AFQMC on cohesion (with the RPA's size correction) predicts that chalcopyrite BeGeAs2 has an AFQMC atomization energy per atom of 3.619 eV atom⁻¹ and a correlation fraction of the cohesive energy (E_coh^corr/E_coh) of 46 %.

DFT (PBEsol) predicts that Pr3Co3Ga (Cmcm, No. 63) (remark: 4f moments left out) has a maximum local moment m_max of 0.70 Bohr magnetons, a volume magnetization μ0M of 0.00 T, a Fermi-level spin polarization magnitude of 0.00 % and an E(lowest non-FM order) − E(FM) of -4 meV per magnetic atom.